TaW₇N₈ [Pm], bismuth dopant on a tungsten site (BiW) (site 1 of 7), 1/14 substitution
functional: r2SCAN+D3(BJ)-ATM
remark: doubtful: it includes the strain energy of another functional's geometry
ΔE_sub: -0.09 eV

Mg2ZnO3 [P-3m1], Cu substituting for Zn, 1 in 6
functional: PBEsol
ΔE_sub: 2.23 eV

tsumoite (bismuth monotelluride), iodine dopant on a tellurium site (ITe) (site 3 of 3), 1/18 substitution
functional: rVV10
remark: doubtful
ΔE_sub: -0.14 eV

wollastonite (calcium metasilicate) [P-1], gallium dopant on a silicon site (GaSi) (site 2 of 3), 1/6 substitution
functional: r2SCAN+rVV10
remark: doubtful: it includes the strain energy of another functional's geometry
ΔE_sub: 6.32 eV

B20 CoSi [P213], Ni substituting for Co, 1 in 16
functional: PBEsol
ΔE_sub: 0.19 eV

SrAg₄AsSb [R3m], tellurium dopant on an arsenic site (TeAs), 1/4 substitution
functional: PET-MAD-S 1.6 (machine-learned potential)
ΔE_sub: -0.43 eV

sodium bismuth titanate [R3], antimony dopant on a titanium site (SbTi) (3-fold site), 1/8 substitution
functional: MACE-MPA-0 (machine-learned potential)
ΔE_sub: 5.30 eV

TiTaAl₂ [C2/m], lead dopant on an aluminum site (PbAl) (next to 4 Al, 5 Ta and 3 Ti), 1/18 substitution
functional: r²SCAN
ΔE_sub: 1.81 eV

Fe₂CoMn₂ [I4mm], platinum dopant on a manganese site (PtMn) (8-fold site), 1/10 substitution
functional: PBEsol
ΔE_sub: -0.05 eV

Ga2AlAs3 [P2], Sb substituting for As (next to 2 Al and 2 Ga), 1 in 12
functional: PBE
ΔE_sub: 0.68 eV

Ta₂NbN₃ [Amm2], chlorine dopant on a nitrogen site (ClN) (next to 2 Nb and 4 Ta), 1/15 substitution
functional: PBEsol
ΔE_sub: 5.27 eV

PbMnI₄ [R-3m], chlorine dopant on an iodine site (ClI) (next to 3 Mn), 1/16 substitution
functional: PBE+D3(BJ)
ΔE_sub: -0.38 eV

ordered MoS₀.₂₅Te₁.₇₅ [P3m1], tin dopant on a molybdenum site (SnMo) (site 2 of 4), 1/12 substitution
functional: LDA
remark: doubtful: it includes the strain energy of another functional's geometry
ΔE_sub: 2.53 eV

CoCuSi2 [Pmc21], Ni substituting for Co, 1 in 8
functional: PBEsol
ΔE_sub: 0.27 eV

GaAl₅P₄Sb₂ [P1], sulfur dopant on an antimony site (SSb) (next to 4 Al), 1/4 substitution
functional: PBEsol
remark: doubtful
ΔE_sub: -1.14 eV

LaMg₄Si₃ [P4/mmm], germanium dopant on a silicon site (GeSi) (8-fold site), 1/12 substitution
functional: PET-OMat-S (machine-learned potential)
ΔE_sub: -0.34 eV

ordered ZnSe₀.₅Te₀.₅ [P3m1], iodine dopant on a selenium site (ISe) (site 2 of 3), 1/9 substitution
functional: LDA
ΔE_sub: 1.18 eV

SnZnTe2 [R3m], In substituting for Zn, 1 in 7
functional: PBE+D3(BJ)
ΔE_sub: 0.46 eV

NaCdP [P6₃mc], lithium dopant on a cadmium site (LiCd), 1/8 substitution
functional: r²SCAN
remark: doubtful: it includes the strain energy of another functional's geometry
ΔE_sub: 0.05 eV

Mo₂S₂SeTe [P3m1], antimony dopant on a selenium site (SbSe), 1/4 substitution
functional: PBE+D3(BJ)
ΔE_sub: 1.61 eV

Ag₂Ga₂TeSe₃ [Fmm2], lead dopant on a gallium site (PbGa), 1/8 substitution
functional: PBE
remark: doubtful: it includes the strain energy of another functional's geometry
ΔE_sub: 0.89 eV

Zr₃GeO₈ [I-42m], scandium dopant on a zirconium site (ScZr) (8-fold site), 1/6 substitution
functional: LDA
remark: doubtful: it includes the strain energy of another functional's geometry
ΔE_sub: 2.69 eV

carbon, phosphorus at a substitutional site (PC) in a sheet, 1/32 substitution
functional: PET-OMat-S+D3(BJ) (machine-learned potential)
ΔE_sub: 2.63 eV

Pt6ZnSn [P4/mmm], Ga substituting for Zn, 1 in 4
functional: PBE
ΔE_sub: -0.43 eV

half-Heusler LiInSn [F-43m], Pb substituting for In, 1 in 8
functional: PW91
remark: doubtful: it includes the strain energy of another functional's geometry
ΔE_sub: 0.60 eV

YCo₄B [P6/mmm], lanthanum dopant on an yttrium site (LaY) (20-fold site), 1/6 substitution
functional: PBEsol
ΔE_sub: 0.46 eV

WMo3S8 [Imm2], Sb substituting for Mo (site 2 of 2), 1 in 6
functional: PET-OMat-S (machine-learned potential)
remark: doubtful: it includes the strain energy of another functional's geometry
ΔE_sub: 5.42 eV

pyrite-type tin dioxide [Pa-3], indium dopant on a tin site (InSn), 1/8 substitution
functional: revPBE
remark: doubtful: it includes the strain energy of another functional's geometry
ΔE_sub: 1.85 eV

BaSrCr₂O₆ [Fm-3m], tantalum dopant on a chromium site (TaCr), 1/8 substitution
functional: PBEsol
ΔE_sub: -4.17 eV

TaNb4N5 [P-6m2], W substituting for Ta, 1 in 4
functional: PBEsol
ΔE_sub: 1.43 eV

TiSnSe₄ [P3m1], gallium dopant on a titanium site (GaTi), 1/4 substitution
functional: MACE-MPA-0+D3(BJ) (machine-learned potential)
ΔE_sub: 2.28 eV

Si3C2Ge [I-4m2], P substituting for C, 1 in 10
functional: LDA
remark: doubtful: it includes the strain energy of another functional's geometry
ΔE_sub: 0.47 eV